Calculated properties

formula	case	method	remark	result
C_O + H near the interface of amorphous HfO₂ on amorphous InGaZnO₄	d_int = 1.0 Å (in a-InGaZnO₄, from interface #2)	TASK	one site in one model; one charge is only metastable; the passivant doesn't stay bonded at the defect; includes a wider rearrangement of the stack; an unsure charge correction; the same calculation in HSE06 missed its lab check	+5/+4 CTL referenced to the VBM of amorphous InGaZnO₄ 3.58 eV
Ti on Al's site with added H near the interface of amorphous Al2O3 on amorphous InGaZnO4	1.3 Å into the amorphous Al2O3 from interface 1	HSE06	one site in one model; one charge is only metastable; the passivant doesn't stay bonded at the defect; its depth differs with its charge; this method missed its lab check	+2/+1 CTL referenced to the VBM of amorphous InGaZnO₄ 2.68 eV; +1/0 CTL referenced to the VBM of amorphous InGaZnO₄ 4.55 eV